Tetrakis(tert-butoxo)hafnium adsorbed on a full inhibitor layer of trimethoxy(propyl)silane (bound by Si(nPr)(OMe)3 + H* → SiC5H13O2* + CH4O; 2.5 per nm²) on amorphous HfO₂ with 6.7×10¹⁴ OH/cm² (simulation cell cross-section 1.19 nm²) was studied in transition-state theory on ωB97M-V//r2SCAN+rVV10 (remark: not checked against measurements; crowded by its periodic images; one patch of a glass that a learned potential made; with estimated vibrations), where its log10[k_des,mol (s⁻¹)] at 150 °C equals 9.7 and its log10[k_des,mol (s⁻¹)] at 250 °C equals 11.8. Within transition-state theory on rev-vdW-DF2//r2SCAN+rVV10, MoO2Cl2 adsorbed on a full inhibitor layer of acetic acid (bound by AcOH + OH* → C2H3O2* + H2O; 3.4 per nm²) on amorphous SiO₂ with 4.1×10¹⁴ OH/cm² (simulation cell cross-section 1.45 nm²) (remark: not checked against measurements; one patch of a glass that a learned potential made; the slab has a lower form; with estimated vibrations) is found to have a log10[k_des,mol (s⁻¹)] at 250 °C of 12.1.